First-principles data

$\mathrm{Cd_{Mg}}$ (site 1 of 3) in Ga2 Mg6 Sr1 (P4/mmm) (site fraction 1/24) was studied in r2SCAN+rVV10, where its density of states within about 0.4 eV of the Fermi energy equals 0.362 states/eV per atom.

Within r2SCAN, $\mathrm{Ge_{C}}$ (site 1 of 6) in C3 Mo1 Si1 Ti1 (P3m1) (site fraction 1/18) is found to have a lattice constant a of 3.294 Å, a lattice constant c of 15.97 Å, an average distance from the dopant site to its 4 nearest neighbors of 2.425 Å and a volumetric strain based on volume per atom of 3.387 %.

Within r2SCAN+D4, $\mathrm{Se_{I}}$ (2-fold site) in Cd3 Cl1 I2 Sb1 (Pm) (site fraction 1/8) is found to have a theoretical widest gap in the density of states around E$_{F}$ of 0.770 eV and a theoretical energy separation between the highest filled and lowest empty states of 0.000 eV.

Within MACE-MPA-0 (machine-learned potential), perovskite calcium metaplumbate is found to have a V/N of 14.1 Å³/atom.

The (110) surface of MnRhTe (F-43m) (8.6 Å film) was studied in HSEsol, where its theoretical band gap E$_{g}$ equals 0.00 eV.

Within HSE06, the (100) surface plane of Ag5 In1 Sr1 (I$\bar{4}$m2) (d$_{slab}$ = 3.6 Å) is found to have an E$_{vac}$ − E$_{F}$ of 4.22 eV.

Within r2SCAN, ytterbium nickel borocarbide (YbNi$_{2}$B$_{2}$C) (I4/mmm) (remark: doubtful) is found to have a density of states within about 0.2 eV of the Fermi energy of 0.737 states/eV per atom.

$\mathrm{Co_{Ni}}$ (next to 4 Mo and 8 Pt) in Mo1 Ni3 Pt4 (C2/m) (site fraction 1/12) was studied in PBEsol (remark: doubtful: it relaxed to a cell whose proportions differ from the given one's by over 8%), where its density of states within about 0.4 eV of the Fermi energy equals 1.314 states/eV per atom, its spin polarisation of the electronic states near the Fermi level equals -14.06 %, its M$_{tot}$ per cell equals 4.393 μ_B and its maximum atom-resolved spin moment equals 1.140 μ_B.